| crystal | space group | theory | result |
|---|---|---|---|
| NS2Cl6B | #8 | r2SCAN+D4 | density 2.07 g/cm³; energy above competing phases 89 meV/atom |
| LiSrSb | Pnma | r2SCAN+rVV10 | net moment 0.0 μB/atom |
| InKTe2 | #140 | r2SCAN+rVV10 | net moment 0.0 μB/atom |
| BiSrCs | #129 | HSEsol | volume 49 Å³/atom |